Calculated properties

When Mg3Ga2 (space group R-3c) is calculated with r²SCAN, the reflectivity for light of wavelength 450 nm is 80 %, the reflectivity for light of wavelength 550 nm is 81 %, the reflectivity for light of wavelength 633 nm is 74 % and the reflectivity for light of wavelength 650 nm is 72 %.
When Hf3Zr2As2 (space group C2/m, #12) is calculated with r²SCAN, the reflectivity for light of wavelength 450 nm is 47 %, the reflectivity for light of wavelength 550 nm is 50 %, the reflectivity for light of wavelength 633 nm is 53 % and the reflectivity for light of wavelength 650 nm is 53 %.
We ran r²SCAN on Pt2CuB2 (space group I4/mmm) and found that its reflectivity for light of wavelength 450 nm is 53 %, its reflectivity for light of wavelength 550 nm is 54 %, its reflectivity for light of wavelength 633 nm is 49 % and its reflectivity for light of wavelength 650 nm is 48 %.
When Sc2Ti2N3 (space group C2/m, #12) is calculated with r²SCAN, the reflectivity for light of wavelength 450 nm is 43 %, the reflectivity for light of wavelength 550 nm is 48 %, the reflectivity for light of wavelength 633 nm is 44 % and the reflectivity for light of wavelength 650 nm is 43 %.
When Sc4Pd15Bi (space group P4/mmm, #123) is calculated with r²SCAN, the reflectivity for light of wavelength 450 nm is 67 %, the reflectivity for light of wavelength 550 nm is 57 %, the reflectivity for light of wavelength 633 nm is 53 % and the reflectivity for light of wavelength 650 nm is 52 %.
When NbFe4Au (space group F-43m, #216) is calculated with r²SCAN, the reflectivity for light of wavelength 450 nm is 51 %, the reflectivity for light of wavelength 550 nm is 60 %, the reflectivity for light of wavelength 633 nm is 57 % and the reflectivity for light of wavelength 650 nm is 57 %.
When CaRu2Sb2 (space group I4/mmm, #139) is calculated with r²SCAN, the reflectivity for light of wavelength 450 nm is 37 %, the reflectivity for light of wavelength 550 nm is 44 %, the reflectivity for light of wavelength 633 nm is 47 % and the reflectivity for light of wavelength 650 nm is 47 %.
We ran r²SCAN on La2AuZn3Al4 (space group P-4m2) and found that its reflectivity for light of wavelength 450 nm is 54 %, its reflectivity for light of wavelength 550 nm is 57 %, its reflectivity for light of wavelength 633 nm is 58 % and its reflectivity for light of wavelength 650 nm is 57 %.
We ran r²SCAN on Ta2Ru5GaB2 (space group P4/mbm, #127) and found that its reflectivity for light of wavelength 450 nm is 51 %, its reflectivity for light of wavelength 550 nm is 52 %, its reflectivity for light of wavelength 633 nm is 51 % and its reflectivity for light of wavelength 650 nm is 51 %.
When YRh3SiB (space group P-6m2) is calculated with r²SCAN, the reflectivity for light of wavelength 450 nm is 48 %, the reflectivity for light of wavelength 550 nm is 61 %, the reflectivity for light of wavelength 633 nm is 62 % and the reflectivity for light of wavelength 650 nm is 62 %.
When Sc3MgRu2 (space group P4/mmm) is calculated with r²SCAN, the reflectivity for light of wavelength 450 nm is 46 %, the reflectivity for light of wavelength 550 nm is 47 %, the reflectivity for light of wavelength 633 nm is 50 % and the reflectivity for light of wavelength 650 nm is 51 %.
We ran r²SCAN on Hf2TiAu (space group P4/mmm, #123) and found that its reflectivity for light of wavelength 450 nm is 54 %, its reflectivity for light of wavelength 550 nm is 64 %, its reflectivity for light of wavelength 633 nm is 67 % and its reflectivity for light of wavelength 650 nm is 66 %.
When La2Ru2Ga2C (space group C2/m) is calculated with r²SCAN, the reflectivity for light of wavelength 450 nm is 48 %, the reflectivity for light of wavelength 550 nm is 47 %, the reflectivity for light of wavelength 633 nm is 47 % and the reflectivity for light of wavelength 650 nm is 47 %.
When YAg3Pd4O12 (space group Im-3) is calculated with r²SCAN, the reflectivity for light of wavelength 450 nm is 38 %, the reflectivity for light of wavelength 550 nm is 45 %, the reflectivity for light of wavelength 633 nm is 40 % and the reflectivity for light of wavelength 650 nm is 39 %.
We ran r²SCAN on V3C2 (space group Cmcm) and found that its reflectivity for light of wavelength 450 nm is 51 %, its reflectivity for light of wavelength 550 nm is 56 %, its reflectivity for light of wavelength 633 nm is 56 % and its reflectivity for light of wavelength 650 nm is 57 %.
We ran r2SCAN+rVV10 on La4SnSbSe2 (space group P2/m, #10) and found that its reflectivity for light of wavelength 450 nm is 33 %, its reflectivity for light of wavelength 550 nm is 33 %, its reflectivity for light of wavelength 633 nm is 32 % and its reflectivity for light of wavelength 650 nm is 32 %.
We ran r²SCAN on Li3Rh2Ga3 (space group R3m, #160) and found that its reflectivity for light of wavelength 450 nm is 50 %, its reflectivity for light of wavelength 550 nm is 58 %, its reflectivity for light of wavelength 633 nm is 64 % and its reflectivity for light of wavelength 650 nm is 67 %.
When AgPd2Te4 (space group Fd-3m, #227) is calculated with r2SCAN+rVV10, the reflectivity for light of wavelength 450 nm is 53 %, the reflectivity for light of wavelength 550 nm is 53 %, the reflectivity for light of wavelength 633 nm is 50 % and the reflectivity for light of wavelength 650 nm is 51 %.
When Heusler Co2ZrSn is calculated with r²SCAN, the reflectivity for light of wavelength 450 nm is 52 %, the reflectivity for light of wavelength 550 nm is 48 %, the reflectivity for light of wavelength 633 nm is 52 % and the reflectivity for light of wavelength 650 nm is 50 %.
When Sr2PtAuGa4 (space group Amm2) is calculated with r²SCAN, the reflectivity for light of wavelength 450 nm is 46 %, the reflectivity for light of wavelength 550 nm is 49 %, the reflectivity for light of wavelength 633 nm is 58 % and the reflectivity for light of wavelength 650 nm is 59 %.
When La2Pt3InAl4 (space group P-4m2, #115) is calculated with r²SCAN, the reflectivity for light of wavelength 450 nm is 50 %, the reflectivity for light of wavelength 550 nm is 49 %, the reflectivity for light of wavelength 633 nm is 53 % and the reflectivity for light of wavelength 650 nm is 55 %.
We ran r2SCAN+rVV10 on CaAgSb (space group P6_3/mmc, #194) and found that its reflectivity for light of wavelength 450 nm is 58 %, its reflectivity for light of wavelength 550 nm is 55 %, its reflectivity for light of wavelength 633 nm is 49 % and its reflectivity for light of wavelength 650 nm is 48 %.
When Fe6NiRh (space group Cmmm, #65) is calculated with r²SCAN, the reflectivity for light of wavelength 450 nm is 53 %, the reflectivity for light of wavelength 550 nm is 55 %, the reflectivity for light of wavelength 633 nm is 57 % and the reflectivity for light of wavelength 650 nm is 58 %.
When La2PdGa7 (space group P4mm, #99) is calculated with r²SCAN, the reflectivity for light of wavelength 450 nm is 58 %, the reflectivity for light of wavelength 550 nm is 61 %, the reflectivity for light of wavelength 633 nm is 62 % and the reflectivity for light of wavelength 650 nm is 62 %.
When Sr2CoPtN (space group P4/mmm, #123) is calculated with r²SCAN, the reflectivity for light of wavelength 450 nm is 44 %, the reflectivity for light of wavelength 550 nm is 47 %, the reflectivity for light of wavelength 633 nm is 48 % and the reflectivity for light of wavelength 650 nm is 48 %.
We ran r²SCAN on HfPd7 (space group I4/mmm, #139) and found that its reflectivity for light of wavelength 450 nm is 58 %, its reflectivity for light of wavelength 550 nm is 63 %, its reflectivity for light of wavelength 633 nm is 61 % and its reflectivity for light of wavelength 650 nm is 61 %.
We ran r²SCAN on RuRh (space group P-6m2, #187) and found that its reflectivity for light of wavelength 450 nm is 72 %, its reflectivity for light of wavelength 550 nm is 73 %, its reflectivity for light of wavelength 633 nm is 75 % and its reflectivity for light of wavelength 650 nm is 74 %.
When Ca2Au3Ga6 (space group P-62m) is calculated with r²SCAN, the reflectivity for light of wavelength 450 nm is 56 %, the reflectivity for light of wavelength 550 nm is 57 %, the reflectivity for light of wavelength 633 nm is 62 % and the reflectivity for light of wavelength 650 nm is 62 %.
When WNiPd (space group Cmcm, #63) is calculated with r²SCAN, the reflectivity for light of wavelength 450 nm is 58 %, the reflectivity for light of wavelength 550 nm is 58 %, the reflectivity for light of wavelength 633 nm is 58 % and the reflectivity for light of wavelength 650 nm is 58 %.
We ran r²SCAN on Rh6IrCu (space group P4/mmm) and found that its reflectivity for light of wavelength 450 nm is 75 %, its reflectivity for light of wavelength 550 nm is 79 %, its reflectivity for light of wavelength 633 nm is 81 % and its reflectivity for light of wavelength 650 nm is 81 %.
When Ca2Zn3Ge (space group Pmc2_1, #26) is calculated with r²SCAN, the reflectivity for light of wavelength 450 nm is 57 %, the reflectivity for light of wavelength 550 nm is 57 %, the reflectivity for light of wavelength 633 nm is 55 % and the reflectivity for light of wavelength 650 nm is 56 %.
When Li2Hg2In (space group P4/mbm, #127) is calculated with r²SCAN, the reflectivity for light of wavelength 450 nm is 71 %, the reflectivity for light of wavelength 550 nm is 74 %, the reflectivity for light of wavelength 633 nm is 82 % and the reflectivity for light of wavelength 650 nm is 82 %.